DD-r2SCANH gives LiRhS2 (space group P-3m1) a calculated band gap of 1.54 eV.
DFT-LDA gives ordered TaW0.5Mo0.5 (space group Fm-3m) a cell volume per atom of 16.1 Å³/atom.
r²SCAN predicts that Nb2GaP (space group R-3m) (remark: without LO-TO splitting) has a maximum zone-center phonon frequency (no LO-TO splitting) of 415 cm-1.
PET-OMAD-S (machine-learned potential) gives Pb3ZnSTe3 (space group Amm2) a shear modulus (VRH average) of 16.64 GPa, a Hill-averaged Young's modulus of 42.91 GPa, a polycrystalline Poisson's ratio ν (Hill average) of 0.289, a longitudinal wave velocity of the polycrystalline aggregate of 2.756 km/s, a speed of sound (shear waves, polycrystal) of 1.501 km/s and a Debye characteristic temperature from elastic data of 158.7 K.
r2SCAN-L predicts that NbCo2B2 (space group Fmmm) has a D(E) averaged from about 0.4 eV below to about 0.4 eV above EF of 0.628 states/eV per atom.
TASK gives CsScS2 (space group C2/c) a calculated band gap of 3.63 eV.
PBEsol+DMFT gives LaNb2Ir2 (space group Fmmm) a calculated band gap of 0.00 eV.
HSE gives Pb3W2N6 (space group I4/mmm) (keeping the Ca3W2N6 lattice) a D(E) averaged from about 0.4 eV below to about 0.4 eV above EF of 0.076 states/eV per atom.
SevenNet-0 (machine-learned potential) predicts that PtNiGeSi (space group Pmm2) has a shear modulus (VRH average) of 36.07 GPa, a Hill-averaged Young's modulus of 101.9 GPa, a polycrystalline Poisson's ratio ν (Hill average) of 0.412, a longitudinal wave velocity of the polycrystalline aggregate of 4.786 km/s, a speed of sound (shear waves, polycrystal) of 1.848 km/s and a Debye characteristic temperature from elastic data of 259.3 K.
HSE predicts that Li2CdSiSe2Te2 (space group Fmm2) has a formation energy from the elements of -0.78 eV atom⁻¹.
r²SCAN predicts that Au2CuZn (space group P4/mmm) has a calculated density of 14.44 g/cm^3, an average distance from each atom to its closest neighbor of 2.686 Å, a cell length a of 3.081 Å, a cell parameter along the c axis of 6.334 Å and a ⟨d⟩ from the Cu site to its 12 NNs of 2.813 Å.
r2SCAN+rVV10 gives corundum-type V2O3 (space group R-3c) (+1.6% uniaxial strain along [0001]) a calculated band gap of 0.00 eV. In the lab, unstrained V2O3 (monoclinic, C2/c) shows an optical gap of 0.66 eV (low-temperature insulating phase).
r²SCAN predicts that YRhNiIn (space group Imm2) has a D(E) averaged from about 0.4 eV below to about 0.4 eV above EF of 0.664 states/eV per atom and a maximum zone-centre phonon frequency ω_max of the modelled cell of 197.9 cm-1.
GGA-PBEsol gives Sc3CoCu2 (space group P2/m) a calculated band gap of 0.00 eV.
r2SCAN+D4 predicts that Ca2MgO3 (space group P-3m1) has a hole effective mass (harmonic mean over directions) of 0.943 mₑ.
HSE predicts that Ca3MgPSbI2 (space group Pm) (on the lattice of Ca3MgPAsI2) has a calculated minimum vertical band gap of 1.335 eV.
evGW0@r2SCAN predicts that MgHgBe2Te4 (space group P3m1) has a calculated band gap of 1.88 eV.
r²SCAN gives Nb7Au (space group P4/mmm) (at 8 GPa) a D(E) averaged from about 0.2 eV below to about 0.2 eV above EF of 0.822 states/eV per atom.
MACE-MPA-0 (machine-learned potential) gives NbIrAgPt (space group Pmmm) a formation energy from the elements of -0.14 eV atom⁻¹.
GGA-PBEsol predicts that AgSc3As2Se2 (space group P-4m2) has a formation energy from the elements of -0.87 eV atom⁻¹.
HSE predicts that LuScAu2O6 (space group P2/m) ((100) biaxial strain, ε = +1.5%) has a cell volume per atom of 13.7 Å³/atom.
r²SCAN gives CsKAs2O4 (space group C2) (keeping the CsKSb2O4 lattice) a wavenumber of the lowest-lying optical phonon at the Brillouin zone centre (negative if imaginary) of -158.0 cm-1, a direction-averaged optical dielectric constant of 2.962 and a directionally averaged long-wavelength refractive index of 1.721.
DFT-LDA predicts that ZrSe2 (space group P63mc) has a cell volume per atom of 24.3 Å³/atom.
PET-OMAD-S (machine-learned potential) gives ScAl5N6 (space group P3m1) ((0001) biaxial strain, ε = -3%) an energy difference ΔE with respect to the unstrained lattice of 24.81 meV/atom and a half-trace of the in-plane stress tensor (compression negative) of -12.73 GPa.
SevenNet-0 (machine-learned potential) gives VCo3Al2 (space group P4/mmm) a C44 of 96.58 GPa, a polycrystalline Poisson's ratio ν (Hill average) of 0.361, a longitudinal wave velocity of the polycrystalline aggregate of 6.412 km/s, a speed of sound (shear waves, polycrystal) of 2.992 km/s and a Debye characteristic temperature from elastic data of 440.6 K.
r²SCAN predicts that Ba2N2F (space group C2/c) ((001) biaxial strain, ε = +1%) (remark: without LO-TO splitting) has a maximum zone-center phonon frequency (no LO-TO splitting) of 1309 cm-1.
r²SCAN gives Ti3MoRu2 (space group P4/mmm) a phonon contribution to the basal-plane electrical resistivity at 300 K of 12.63 μΩ cm, a c-axis ρe-ph at 300 K of 17.91 μΩ cm, a λe-ph of 0.427 and an electron mean free path λ (300 K) of 8.241 nm.
DFT-LDA gives TaRhAl (space group Imma) (keeping the TaCuAl lattice) a D(E) averaged from about 0.2 eV below to about 0.2 eV above EF of 0.981 states/eV per atom.
r²SCAN predicts that WSi3C4 (space group Amm2) (biaxially strained by -4.5% in the (001) plane, cell otherwise fixed) has a calculated band gap of 0.00 eV.
GGA-PBEsol gives SrMnRuAs2 (space group F222) (remark: not the ground state) a D(E) averaged from about 0.4 eV below to about 0.4 eV above EF of 0.636 states/eV per atom, a shear modulus (VRH average) of 37.27 GPa, a Hill-averaged Young's modulus of 97.19 GPa, a maximum zone-centre phonon frequency ω_max of the modelled cell of 283.1 cm-1, a highest spin magnetic moment among all atomic sites of 2.313 Bohr magnetons and a polycrystalline Poisson's ratio ν (Hill average) of 0.304.
MACE-MPA-0 (machine-learned potential) predicts that CuNi2Co3 (space group P4/mmm) (remark: without LO-TO splitting) has a maximum zone-center phonon frequency (no LO-TO splitting) of 252 cm-1.
PET-OMAD-S (machine-learned potential) gives CaAuAs (space group I41md) a Debye characteristic temperature from elastic data of 200.9 K.